[DFT (PBE)] ordered Mg0.2Cd0.2Zn0.6S (R3m, No. 160) (remark: doubtful: it includes the strain energy of another functional's geometry): enthalpy of formation = -0.9 eV/atom
[MACE-MPA-0+D3(BJ) (machine-learned potential)] ordered Hg0.8Zn0.2Te (I-4m2, No. 119): enthalpy of formation = -0.1 eV/atom
[SevenNet-l3i5 (machine-learned potential)] TiNbSi4 (F222, No. 22): enthalpy of formation = -0.6 eV/atom
[SevenNet-0 (machine-learned potential)] Mo12IrRhNi2 (Fm-3, No. 202): enthalpy of formation = -0.1 eV/atom
[DFT (PBE)] LuNiP (F-43m, No. 216): enthalpy of formation = -0.9 eV/atom
[SevenNet-l3i5 (machine-learned potential)] ordered Mg0.25Cd0.75O (Amm2, No. 38): enthalpy of formation = -1.4 eV/atom
[SevenNet-0+D3(BJ) (machine-learned potential)] LiInF4 (Pbcn, No. 60): enthalpy of formation = -2.7 eV/atom
[DFT (LDA)] NbWMoReS8 (Pmm2, No. 25) (remark: doubtful: it includes the strain energy of another functional's geometry): enthalpy of formation = -1.0 eV/atom
[DFT (PBE)] InLiO (P4/mmm, No. 123): enthalpy of formation = -1.2 eV/atom
[DFT (PBEsol)] HgTe (mercury telluride) (F-43m, No. 216): enthalpy of formation = -0.1 eV/atom [measured: formation enthalpy -32.2 kJ/mol, or -0.167 eV/atom (cubic, 298 K)]
[r2SCAN+D3(BJ)] K2GeF6 (potassium hexafluorogermanate) (P-3m1, No. 164) (remark: doubtful: it includes the strain energy of another functional's geometry): enthalpy of formation = -3.0 eV/atom [measured: formation enthalpy -2603 kJ/mol (298 K)]
[DFT (PBE)] BiSbTe2Se, two-dimensional structure: enthalpy of formation = -0.2 eV/atom
[DFT (LDA)] AuReO4 (I41/a, No. 88) (remark: doubtful: it includes the strain energy of another functional's geometry): enthalpy of formation = -1.3 eV/atom
[DFT (PBE)] rutile vanadium dioxide (P42/mnm, No. 136) (remark: doubtful: it includes the strain energy of another functional's geometry): enthalpy of formation = -2.3 eV/atom [measured: formation enthalpy -713 kJ/mol, or -2.46 eV/atom (tetragonal)]
[DFT (LDA)] CdMg2Zn2Te5 (Pm) (remark: doubtful: it includes the strain energy of another functional's geometry): enthalpy of formation = -0.5 eV/atom
[DFT (PBE)] Y2Sc2InN5 (R3m, No. 160): enthalpy of formation = -1.4 eV/atom